Calculated properties

DFT (PBE) predicts that a neutral V_Al center in indium aluminum nitride InAlN₂ (Pmc2₁, orthorhombic) (32-atom cell, chemical potentials of the pure elements) has an E_f of 8.88 eV. PET-OMat-S (machine-learned potential) gives a neutral Al-on-Ru antisite in B2 RuAl (Pm-3m) (32-atom cell, Al-rich) an E_f of -1.16 eV. DFT (LDA) gives a neutral V_C center in Li₂Ba₂CS (P6̄m2, hexagonal) (24-atom cell, chemical potentials of the pure elements) (remark: doubtful: it includes the strain energy of another functional's geometry) an E_f of -0.65 eV. PW91 predicts that a neutral Sn_Cu center in copper indium tin phosphide CuInSn₂P₄ (I4̄, tetragonal) (32-atom cell, chemical potentials of the pure elements) (remark: doubtful: it includes the strain energy of another functional's geometry) has an E_f of 3.17 eV. PET-OMat-S (machine-learned potential) gives a neutral Liᵢ center in gallium aluminum oxide GaAlO₃ (R3c, rhombohedral) (40-atom cell, chemical potentials of the pure elements) an E_f of 0.48 eV. DFT (PBEsol) gives a neutral Ti vacancy in TiSi3C4 (Pmm2) (32-atom cell, from the pure elements) an E_f of 6.42 eV. DFT (LDA) predicts that a neutral W-on-Te antisite (next to 3 W) in NbWTe4 (P-6m2) (24-atom cell, from the pure elements) (remark: doubtful: it includes the strain energy of another functional's geometry) has an E_f of 4.34 eV. RPBE gives a neutral Hᵢ center in tantalum niobium nitride TaNbN (P3m1, trigonal) (27-atom cell, chemical potentials of the pure elements) (remark: doubtful: it includes the strain energy of another functional's geometry) an E_f of 0.28 eV. DFT (r2SCAN) gives a neutral O interstitial in Ba2ZrTiO6 (Pmm2) (40-atom cell, from the pure elements) an E_f of 1.23 eV. DFT (PBEsol) predicts that a neutral V_Si center (site 2 of 5) in SnSi₅C₄Ge₂ (P1, triclinic) (24-atom cell, chemical potentials of the pure elements) (remark: doubtful) has an E_f of -0.37 eV. DFT (LDA) predicts that a neutral V_Si center (site 4 of 7) in GeSi₇ (R3m, rhombohedral) (32-atom cell, Ge-rich growth conditions) has an E_f of 3.16 eV. DFT (LDA) gives a neutral V_Se center (site 1 of 2) in Ti₃Se₄Te₂ (P3̄m1, trigonal) (36-atom cell, chemical potentials of the pure elements) (remark: doubtful: it includes the strain energy of another functional's geometry) an E_f of 2.91 eV.